Computed values

Hf2TlC MAX phase, +1.5% axial strain in the [0001] direction
functional: DFT-LDA
density of states within about 0.2 eV of the Fermi level: 0.249 states/eV per atom

monoclinic Pb2HgO2Cl2 (C2/m, no. 12)
functional: SevenNet-l3i5 (machine-learned potential)
volume: 23.9 Å³/atom

Hg3Zn3Se4Te2 (Cm), +0.8% biaxial strain in the (100) plane
functional: HSE06 hybrid DFT
calculated smallest direct gap: 0.737 eV
energy relative to the unstrained cell: 0.699 meV/atom
mean in-plane stress, positive in tension: 0.579 GPa

trigonal Ga5AlP3As3 (P3m1, no. 156)
functional: DFT (PBEsol)
formation energy: -0.38 eV/atom

ZnInSiN3 (Cc)
functional: HSE06 hybrid DFT
calculated band gap: 2.89 eV

orthorhombic CsRbMnF5 (Pmmm, no. 47)
functional: CAM-B3LYP
net magnetic moment: 0.50 μB/atom

tetragonal ZrNi8 (I4/mmm, no. 139)
functional: r2SCAN meta-GGA
density: 8.948 g/cm³
mean distance to the nearest neighbour: 2.443 Å
lattice constant a: 7.611 Å
lattice constant c: 3.593 Å
mean distance from the Ni site to its 12 nearest neighbours: 2.532 Å

orthorhombic ZrSc2Pt3Cd3 (Amm2, no. 38)
functional: HSE06 hybrid DFT
density of states within about 0.2 eV of the Fermi level: 0.583 states/eV per atom

trigonal ZnBeSeTe (P3m1, no. 156)
functional: SevenNet-l3i5 (machine-learned potential)
shear modulus (Hill average): 21.67 GPa
Young's modulus (Hill average): 57.05 GPa
elastic constant C11: 80.18 GPa
elastic constant C12: 41.20 GPa
elastic constant C13: 30.42 GPa
elastic constant C33: 102.8 GPa

orthorhombic Au4In (Imma, no. 74)
functional: PET-OMat-S (machine-learned potential)
lowest optical phonon at the zone centre (negative if imaginary): 11.67 cm⁻¹

hexagonal SrHOCl (P6_3mc, no. 186)
functional: AM05
remark: doubtful: it includes the strain energy of another functional's geometry
energy relative to the C2/m structure: -5.94 meV/atom

LiNbO3-type zinc metastannate, +1.2% axial strain in the [1-100] direction
functional: PET-OMat-S (machine-learned potential)
volume: 11.8 Å³/atom

hexagonal Ag2UF6 (P-62m, no. 189)
functional: r2SCAN meta-GGA
remark: doubtful; without LO-TO splitting
highest zone-center phonon frequency: 462 cm-1

RuO2 (P42/mnm)
functional: r2SCAN meta-GGA
remark: doubtful: two programs disagree under PBEsol
reflectance at 589 nm: 60.72 %
extinction coefficient at 589 nm: 1.702
extinction coefficient at 193 nm: 1.014

tetragonal BaMnAs (P4/nmm, no. 129)
functional: rev-vdW-DF2
formation energy: -0.55 eV/atom

tetragonal Pd2Co3Pt2Ni (I-4m2, no. 119)
functional: DFT (PBEsol)
calculated band gap: 0.00 eV

tetragonal CdZn2HgS4 (I-4, no. 82)
functional: DFT (PBEsol)
hole mass (harmonic mean over directions): 0.300 m_e

monoclinic calcium peroxide (C2/c, no. 15)
functional: DFT (PBEsol)
calculated band gap: 3.11 eV

tetragonal HfCuIr2Co2Al2 (P-4m2, no. 115), biaxially strained by +1.5% in the (001) plane
functional: PET-OMAD-S (machine-learned potential)
energy relative to the unstrained cell: 3.675 meV/atom
mean in-plane stress, positive in tension: 3.083 GPa

trigonal Hf6NO (P3, no. 143)
functional: OFR2
remark: doubtful: it includes the strain energy of another functional's geometry
energy relative to the R-3 order: 1.558 meV/atom

C4H12Cl2CoN20 (P4nc)
functional: TASK
largest spin moment on one atom: 0.983 μB

orthorhombic ZrMoSi (Pnma, no. 62), biaxially strained by +1% in the (100) plane
functional: r2SCAN meta-GGA
volume: 17.1 Å³/atom

tetragonal Hf5Mn4Cu (P4/mmm, no. 123), +2.4% axial strain in the [110] direction
functional: MACE-MPA-0 (machine-learned potential)
volume: 16.3 Å³/atom

monoclinic Pb2Ti3O8 (C2/m, no. 12)
functional: r2SCAN meta-GGA
hole mass (harmonic mean over directions): 0.653 m_e

monoclinic TiSn2PtSe8 (P2/m, no. 10)
functional: DFT-LDA
remark: doubtful: it includes the strain energy of another functional's geometry
formation energy: -0.48 eV/atom

Ti5MoCo4 (P4/mmm)
functional: SevenNet-0 (machine-learned potential)
volume: 13.7 Å³/atom

rhombohedral PbSrSbBr (R3m, no. 160)
functional: rev-vdW-DF2
formation energy: -1.15 eV/atom

monoclinic BaAsBS4 (C2/m, no. 12)
functional: r2SCAN meta-GGA
calculated band gap: 2.51 eV

orthorhombic C5H10CdN4O4S2 (P2_12_12_1, no. 19)
functional: r²SCAN+D3(BJ)
remark: doubtful
mean electron effective mass: 4.07 m_e

triclinic C10H2CuF12O4 (P-1, no. 2), pressure: 3 GPa
functional: rVV10
remark: without LO-TO splitting
highest zone-center phonon frequency: 3228 cm-1

tetragonal Ta2Ir5RuAl4 (I4/mmm, no. 139)
functional: HISS
volume: 13.9 Å³/atom

trigonal Sn4CGe3 (P3m1, no. 156)
functional: HISS
volume: 24.8 Å³/atom